{"compound": "hexagonal NaNbMo3Se6S2", "space_group": "P6_3/mmc, hexagonal", "method": "r2SCAN+rVV10", "incompressibility [GPa]": 39}
{"compound": "orthorhombic NaRh5P3", "space_group": "Cmcm, orthorhombic", "method": "r²SCAN", "incompressibility [GPa]": 155}